Computed values

| Crystal | Symmetry | Case | Method | Remark | Result |
|---|---|---|---|---|---|
| SrMg2Pt | #63 | (001) slab, 16.2-Å-thick slab | HSE06 | - | density of electronic states g(E) within roughly 0.2 eV on either side of the Fermi level 0.457 states/eV per atom |
| HfIrSn | #216 | - | mBEEF | - | calculated band gap E_g 0.00 eV |
| Sc3IrO | R-3c | (10-10) surface, 5.3 Å film | r2SCAN+D3(BJ)-ATM | doubtful: it includes the strain energy of another functional's geometry | surface energy γ 1.62 J m⁻² |
| Mg7In2 | #162 | neutral magnesium antisite on the indium site (Mg_{In}), periodic cell with 27 atoms | MS2 | - | density of electronic states g(E) within roughly 0.4 eV on either side of the Fermi level 0.389 states/eV per atom |
| Ag3CuIn | Pnma | - | HSE12 | - | density of electronic states g(E) within roughly 0.4 eV on either side of the Fermi level 0.219 states/eV per atom |
| W2TiMoSi4 | #25 | neutral silicon vacancy defect (Vac_{Si}) (next to 4 Mo, 6 Si and 2 W), 32-atom simulation cell, with respect to the elemental phases | HSE06 | doubtful: it includes the strain energy of another functional's geometry | defect formation enthalpy ΔH_f 3.14 eV |
| AlGeTe3 | #162 | 2D sheet, thickness 1 layer | PBEsol+D3(BJ) | - | calculated band gap E_g 1.32 eV |
| Zr2ZnC | #63 | (001) slab, 6.8-Å-thick slab | AM05 | - | density of electronic states g(E) within roughly 0.2 eV on either side of the Fermi level 0.566 states/eV per atom |